{"compound": "SrCa3Zn2", "space_group": "P4mm", "system": "(110) surface, 5.3 Å film", "method": "r²SCAN", "remark": "doubtful", "density of states within about 0.2 eV of the Fermi energy [states/eV per atom]": 1.024}
{"compound": "orthorhombic CaRhBi", "space_group": "No. 62", "method": "r²SCAN", "ΔEf [eV/atom]": -0.6}
{"compound": "Mn2IrSi", "space_group": "F-43m", "system": "As substituting for Si, 1 in 8", "method": "r²SCAN", "density of states within about 0.4 eV of the Fermi energy [states/eV per atom]": 0.551, "spin polarisation near the Fermi level [%]": 47.44, "total spin magnetic moment of the cell [μB]": 48.98, "maximum local spin moment [μB]": 3.907}
{"compound": "hexagonal YCu3Ga2", "space_group": "No. 194", "system": "Ge-for-Ga substitution (Ge_Ga), 1 out of 12", "method": "GGA-PBEsol", "density of states within about 0.4 eV of the Fermi energy [states/eV per atom]": 0.426}
{"compound": "orthorhombic LuScS2Br2", "space_group": "No. 25", "system": "ultrathin sheet, thickness of 2 layers", "method": "MS-B86bl", "directional harmonic mean hole mass ⟨1/mh*⟩⁻¹ [m₀]": 0.486}
{"compound": "Ge2SbSe3", "space_group": "P-1", "system": "neutral Ge vacancy (3-fold site), 36-atom cell, from the pure elements", "method": "r²SCAN", "remark": "doubtful: it includes the strain energy of another functional's geometry", "E_f [eV]": 0.8}
{"compound": "cubic RbK2P(110) surface", "space_group": "No. 225", "system": "t_film = 16.8 Å", "method": "GGA-PBEsol", "EA [eV]": 2.1}
{"compound": "rhombohedral Pd2Te3(11-20) surface", "space_group": "No. 148", "system": "t_film = 10.6 Å", "method": "GGA-PBEsol", "surface energy σ [J m⁻²]": 0.5}
{"compound": "ScWCr4", "space_group": "F-43m", "method": "r2SCAN+rVV10", "density of states within about 0.4 eV of the Fermi energy [states/eV per atom]": 0.632}
{"compound": "monoclinic BiSb5SeTe8", "space_group": "No. 8", "method": "PET-MAD-S 1.6+D3(BJ) (machine-learned potential)", "Voigt–Reuss–Hill shear modulus [GPa]": 15.81, "modulus of elasticity (Hill average) [GPa]": 39.57, "Poisson's ratio (Voigt–Reuss–Hill average)": 0.252}
{"compound": "monoclinic K2SrZn2S4", "space_group": "No. 12", "method": "PBEsol+D3(BJ)", "electron effective mass m* [m₀]": 0.28}
{"compound": "orthorhombic SrYAgSTe2", "space_group": "No. 63", "method": "GGA-PBEsol", "min. optical phonon freq. at Γ (imag. as negative) [cm-1]": 50.10}